Computed values

| Compound | Symmetry | Case | Functional | Remark | Calculated band gap [eV] | experimental value |
|---|---|---|---|---|---|---|
| Ti2WCo3AlGe2 | Pm | - | r²SCAN | - | 0.00 | - |
| CdRaSb₂Sr(110) surface | Cmc2₁, no. 36 | 9.4 Å thick | HSE06 | - | 1.27 | - |
| MnTa₄(110) surface | I4/m, no. 87 | 5.1 Å thick | GGA-PBEsol | - | 0.00 | - |
| As₂La(001) surface | P2₁/c, no. 14 | 20.3 Å thick | HISS+SOC | - | 0.69 | - |
| Y3Cu2 | Cmmm | (110) surface, 8.5 Å film | HSE06 | - | 0.00 | - |
| RhPt | I41/amd | - | HSE12s | - | 0.00 | - |
| AgRh₂Zn₃(010) surface | Cmmm, no. 65 | 19.0 Å thick | HSE06 | - | 0.00 | - |
| YbCoNiSi2 | F222 | - | AM05 | 4f levels left out | 0.00 | - |
| Ru2Ir2Co | R3m | - | HSE06 | - | 0.00 | - |
| Ge2STe | P21/m | (010) surface, 4.0 Å film | HISS | - | 1.13 | - |
| Co₅FeNi₂(100) surface | I4/mmm, no. 139 | 3.5 Å thick | WC | - | 0.00 | - |
| Te₂W | P6̄m2, no. 187 | - | HSE06 | - | 1.37 | Te2W (1T', 6-layer polytype): band gap 0.06 eV (quantum spin Hall monolayer on bilayer graphene/6H-SiC, scanning tunneling spectroscopy) |